When tetragonal trilead tetraoxide (Pb₃O₄) in No. 135 (-2% biaxial strain parallel to (100)) is calculated with r2SCAN, the calculated E_g (direct) is 1.625 eV.

When UBi2O6 in P-3m1 (+1% biaxial strain in the (0001) plane) is calculated with HSE06, the calculated E_g (direct) is 3.160 eV.

We ran LDA on trigonal CdHfN₂ in No. 156 and found that its bulk modulus B_0 is 195 GPa.

When rhombohedral cesium trifluorostannate (CsSnF₃) in No. 161 (in the unit cell of CsPbF₃) is calculated with r2SCAN, the ⟨d_NN⟩ is 2.272 Å and the ⟨d⟩ from the Sn site to its 6 NNs is 2.457 Å.

We ran HISS+SOC on triclinic C₈H₈O₂Te₂ in No. 2 (at 3 GPa) and found that its calculated band gap E_g is 0.00 eV.

We ran PBEsol on cubic Ba₂PbTiO₆ in No. 225 (+1% biaxial strain parallel to (001)) and found that its mass density is 7.340 g/cm3, its ⟨d_NN⟩ is 2.173 Å, its smallest first-neighbour distance of oxygen is 1.947 Å, its largest O–ligand distance in the first coordination shell is 2.181 Å and its relative change in the (001) interplanar spacing is -0.633 %.

When hexagonal ordered GaSe₀.₇₅S₀.₂₅ in No. 186 (under uniaxial strain of +1.2% in the [11̄00] direction) is calculated with r²SCAN+D3(BJ), the calculated E_g (direct) is 1.437 eV.

We ran HSE06 on hexagonal silver hydrogen difluoride (AgHF₂) in No. 194 (remark: doubtful: two programs disagree under PBEsol) and found that its transverse wave speed c_T in a polycrystalline solid is 1.158 km/s and its Θ_D (elastic) is 160.0 K.

When tetragonal CrHfF₆ in No. 139 (ferromagnetic) is calculated with SCAN+rVV10, the maximum site-projected spin moment is 3.755 μ_B.

We ran PBEsol on rhombohedral FeZnPb₂O₆ in No. 146 (under uniaxial strain of -1.5% in the [0001] direction) and found that its net magnetic moment μ is 0.41 μB per atom.

We ran LDA on orthorhombic IrTl₂AsO₈ in No. 65 and found that its density of states N(E) averaged over approximately E_F ± 0.4 eV is 0.346 states/eV per atom.

When rhombohedral ordered Al₀.₅Ga₀.₅ in No. 166 ((0001)-plane biaxial strain: -1.5%, cell clamped out of plane) is calculated with r2SCAN, the ⟨d_NN⟩ is 2.782 Å, the smallest first-neighbour distance of gallium is 2.782 Å and the largest Ga–ligand distance in the first coordination shell is 2.886 Å.

We ran LDA on monoclinic VTeS in No. 10 (spin polarisation off) (remark: doubtful: it includes the strain energy of another functional's geometry) and found that its energy relative to the solution obtained from ferromagnetic initial spins is -83.57 meV per V atom.

We ran PBEsol on trigonal ordered Hg₀.₅Mg₀.₅Te in No. 156 and found that its V/N is 34.0 Å3/atom.

When monoclinic Sn₆CSe₂ in No. 12 is calculated with PET-OMat-S (machine-learned potential), the V/N is 25.6 Å3/atom.

We ran TASK on monoclinic Si₂HCl₅ in No. 14 (at 1.5 GPa) and found that its reciprocal of the direction-averaged inverse hole effective mass is 2.714 mₑ.